Simulation summary

initially bare amorphous HfO2 surface after substitution of 2 F for each of 5.0 O atoms per nm², 1.20 nm² surface cell | RPBE//r²SCAN+rVV10 (remark: a rebuilt layer, which a real surface needn't reach; one patch of a glass that a learned potential made) | vacuum-level shift ΔE_vac from the unmodified surface, with the slab-interior potential as reference 0.77 eV